Simulation summary

compound  symmetry  system  functional  result
HfO2  #29  interstitial Pd atom  the study of a defect (r2SCAN, against HSE06's band edges)  defect's formation energy in mid-gap, under the growth that favours it 5.48 eV; interstitial's formation energy in mid-gap, from its element 5.48 eV
SnGe2Si  #122  interstitial Ga atom  the study of a defect (r2SCAN, against HSE06's band edges)  defect's formation energy in mid-gap, under the growth that favours it 2.49 eV; interstitial's formation energy in mid-gap, from its element 2.49 eV
Pb2SbI  R-3m  interstitial Ag  the study of a defect (r2SCAN+rVV10, against HSE06's band edges)  defect's formation energy in mid-gap, under the growth that favours it 1.25 eV; interstitial's formation energy in mid-gap, from its element 1.25 eV
In3AlP4  #215  Ge incorporated on the P sublattice  the study of a defect (r2SCAN, against HSE06's band edges)  defect's formation energy in mid-gap, under the growth that favours it 0.83 eV
InGa3O6  #2  missing Ga atom  the study of a defect (r2SCAN, against HSE06's band edges, with one trapped carrier's self-interaction removed)  defect's formation energy in mid-gap, under the growth that favours it 5.75 eV
BaTa6O16  Amm2  Ti on Ta's site  the study of a defect (r2SCAN, against HSE06's band edges)  defect's formation energy in mid-gap, under the growth that favours it 0.66 eV
SnGe2O6  #15  interstitial Ga atom  the study of a defect (r2SCAN, against HSE06's band edges, with one trapped carrier's self-interaction removed)  defect's formation energy in mid-gap, under the growth that favours it -1.18 eV; interstitial's formation energy in mid-gap, from its element -2.31 eV
Al2SbAs  #122  Cr incorporated on the Al sublattice  the study of a defect (r2SCAN+rVV10, against HSE06's band edges)  defect's formation energy in mid-gap, under the growth that favours it 1.53 eV